- diniobium nitride [P-31m, #162], Al_{N} center, most stable of the symmetry-inequivalent sites: optB86b-vdW on r2SCAN geometries (remark: not checked against measurements) heat of solution of aluminum (references: bulk Al, N2) 6.71 eV
- Ta2N [P-31m], interstitial O, most stable site, O taken from H2O with release of H2: PBEsol on rescaled r2SCAN geometries (remark: not checked against measurements) solution energy E_sol excluding zero-point energy 0.84 eV, heat of solution with the ZPE correction calculated in r2SCAN 0.61 eV